DFT results

## trigonal MoVS2TeSe in P3m1, 2/2 SL
PBE+D3(BJ) results
volume: 19 Å³/atom

## face-centered cubic Ir
r²SCAN results
density of states within about 0.4 eV of the Fermi level: 0.918 states/eV per atom

## GaSe, freestanding sheet, bilayer, one layer rotated by 180°, Se directly above Se
HSE06@PBE results
electron affinity: 3.6 eV

## trigonal BaSrPt2As2 in P-3m1, 1/1 SL
DFT-LDA results
formation energy: -1.0 eV/atom

## Hg2Zn2SeSTe2 in P3m1, 1 + 1 superlattice
SevenNet-0 (machine-learned potential) results
formation energy: -0.4 eV/atom

## orthorhombic NaLiBi2Te4 in Pmma, 2/2 SL
GGA-PBEsol results
remark: doubtful: differences from other cells or methods may come from unequal k-meshes, smearings or other settings
formation energy: -0.5 eV/atom

## trigonal Hf2ZrCN2 in P3m1
WC results
calculated band gap: 0.0 eV

## SnS2, freestanding sheet, bilayer, 180° twist, S on top of Sn
MS2 results
ionization potential: 7.0 eV

## SnSiCS, sheet, two layers, parallel, Sn over S
PBE+D3(BJ) results
binding energy of the two layers: 0.223 J/m²

## CuNiInSb in P21, 2 + 2 superlattice
GGA-PBEsol results
density of states within about 0.4 eV of the Fermi level: 0.414 states/eV per atom

## chalcopyrite CuGaSe2 in I-42d
r²SCAN results
electron effective mass: 0.06 m_e

## PtPdGeSi in Pm
GGA-PBEsol results
formation energy: -0.6 eV/atom